First-principles data

Crystal; Space group; Case; Functional; Remark; Result
rhombohedral Ti2CuAl3; No. 166; neutral v_{Cu} center, 48-atom simulation cell; HSE; -; D(E) averaged from about 0.4 eV below to about 0.4 eV above EF 0.645 states/eV per atom
tetragonal La4CuZn; No. 123; Ni_{Cu} center, site fraction 1/4; HSE; -; D(E) averaged from about 0.4 eV below to about 0.4 eV above EF 0.918 states/eV per atom
triclinic HfNb5C4; No. 2; neutral v_{C} center (next to 1 Hf and 5 Nb), 30-atom simulation cell; r2SCAN+SOC; -; D(E) averaged from about 0.4 eV below to about 0.4 eV above EF 0.495 states/eV per atom
tetragonal Ru4FeAl3; No. 123; -; r²SCAN; -; "D(E) averaged from about 0.4 eV below to about 0.4 eV above EF 0.593 states/eV per atom; largest on-site spin moment 2.748 μB"
trigonal TaMoSe2Te2; No. 156; neutral v_{Mo} center (next to 3 Se and 3 Te), 36-atom simulation cell; GGA-PBEsol; -; D(E) averaged from about 0.4 eV below to about 0.4 eV above EF 0.682 states/eV per atom
Mg3WPt12; P4/mmm; Sn substituting for Mg (site 1 of 2), 1 in 6; WC; -; D(E) averaged from about 0.4 eV below to about 0.4 eV above EF 0.635 states/eV per atom
ScCu2Al3; P6/mmm; -; optB86b-vdW; -; D(E) averaged from about 0.4 eV below to about 0.4 eV above EF 0.311 states/eV per atom
cubic Rh2CuGe; No. 225; Fe_{Rh} center, site fraction 1/16; GGA-PBEsol; doubtful; D(E) averaged from about 0.4 eV below to about 0.4 eV above EF 0.491 states/eV per atom